Calculations on hexagonal ZrNbRuC (P-6m2, #187) with r2SCAN+SOC yield an electronic density of states near the Fermi level (within about 0.4 eV) of 0.599 states/eV per atom.
With MACE-MPA-0+D3(BJ) (machine-learned potential), we obtain for a freestanding sheet of monoclinic ZrTeS4 (P2/m, #10) (1 layer) an enthalpy of formation of -0.7 eV per atom.
With r2SCAN-L, we obtain for trigonal ordered Mg0.25Cd0.75Se0.25Te0.75 (P3m1, #156) a mh* (harmonic average over directions) of 0.324 m0.
Calculations on a neutral H interstitial defect in rhombohedral Ag4Al3 (R3, #146) (28-atom cell) with r2SCAN meta-GGA yield a largest displacement magnitude among host-lattice atoms of 0.255 Å.
With r2SCAN meta-GGA, we obtain for WFeCo2 (P4/mmm) an a of 3.530 Å and a lattice parameter c of 3.622 Å.
Calculations on a (1 1 0)-oriented surface of tetragonal Sc4RhGa3 (P4/mmm, #123) (9.3 Å film) with HSE06 hybrid DFT yield an electron work function of 3.9 eV.
Calculations on FePt2Ni6 (C2/m) with DFT-LDA yield a net magnetic moment μ of 0.7 μB per atom.
With HSE06 hybrid DFT, we obtain for Re substituting for Ru in Na4RuH6 (R-3c) (1 in 4) (remark: doubtful) a calculated maximum gap around the Fermi energy of 1.562 eV.
With HSE06 hybrid DFT, we obtain for orthorhombic PbO2 (Pnnm, #58) (remark: doubtful: the gap is so narrow that the bands may be crossed or inverted) a calculated band gap of 0.1 eV. In experiments on PbO2 (β, P42/mnm), the optical gap is 1.7 eV.
Calculations on a (1 0 0)-oriented surface of tetragonal TiMo2Al2 (P4/mbm, #127) (6.7 Å film) with DFT (PBEsol) yield a γ_surf of 2.8 J/m².
With DFT (PBEsol), we obtain for a (0 1 0)-oriented surface of orthorhombic MgVO3 (Cmcm, #63) (5.1 Å film) a γ_surf of 0.8 J/m².
Calculations on a (0 1 0)-oriented surface of orthorhombic CsNa2H2F (Immm, #71) (4.6 Å film) with HSE06 hybrid DFT yield an electron affinity of 0.6 eV.
With r2SCAN+SOC, we obtain for a (1 1 0)-oriented surface of monoclinic Pt3Sn4 (C2/m, #12) (8.0 Å film) an electronic density of states near the Fermi level (within about 0.2 eV) of 0.484 states/eV per atom.
With TM, we obtain for monoclinic Au6In3Sb2 (P2_1/c, #14) a calculated band gap of 0.0 eV.
With SG4, we obtain for a (1 0 0)-oriented surface of tetragonal zircon BiVO4 (I4_1/amd, #141) (7.3 Å film) an electron affinity of 4.1 eV.
With MACE-MPA-0 (machine-learned potential), we obtain for rhombohedral PdNi5Te6Se2 (R3m, #160) a transverse sound velocity vt of the polycrystalline aggregate of 1.767 km/s and a θD from the mean sound velocity of 213.1 K.
Calculations on a (1 0 0)-oriented surface of orthorhombic BaYb2NiO5 (Immm, #71) (3.7 Å film) with DFT (PBEsol) (remark: 4f levels left out) yield an electron affinity of 2.9 eV.
With PBEsol+DMFT, we obtain for tetragonal NbMnRh6 (P4/mmm, #123) a highest long-lived on-site d-electron moment in the paramagnetic (PM) phase of 3.673 μB and a maximum instantaneous local moment of a d shell of 3.832 μB.
With rev-vdW-DF2, we obtain for Ag incorporated on the Cu sublattice in orthorhombic CsCuBr3 (C222_1, #20) (1 in 8) (remark: doubtful: it includes the strain energy of another functional's geometry) a substitutional energy of 0.1 eV.
Calculations on tetragonal Ta4Nb4Ru (I4/mmm, #139) with BEEF-vdW yield a calculated band gap of 0.0 eV.
With DD-RSH-CAM, we obtain for Sn substituting for Pb in Rb2PbO3 (Pnma) (1 in 4) a calculated maximum gap around the Fermi energy of 4.400 eV and a calculated energy separation between the highest filled and lowest empty states of 4.400 eV.
With r2SCAN+rVV10, we obtain for a neutral H interstitial defect in monoclinic TiGeO4 (Cm, #8) (36-atom cell) a net μ_spin per cell of 1 μB and a largest local spin magnetic moment μ_spin of 0.184 μB.
Calculations on a (0 1 0)-oriented surface of orthorhombic Y2Se2Te (Immm, #71) (8.4 Å film) with HSE06 hybrid DFT yield an electron affinity of 3.4 eV.
Calculations on vanadium incorporated on the Mo sublattice in cubic NbMoCr4 (F-43m, #216) (1 in 4) with r2SCAN meta-GGA yield an electronic density of states near the Fermi level (within about 0.4 eV) of 1.188 states/eV per atom.